First-principles data

* self-trapped holes (a peroxide at charge +2) in amorphous InGaZnO4 of low density (4.75 g/cm³), mean over sites at the top of the valence band: HSE06 (relaxed in HSE06) (remark: a learned potential made the glass; not checked against measurements, and a related check on crystals missed) defect correlation energy U_eff -0.53 eV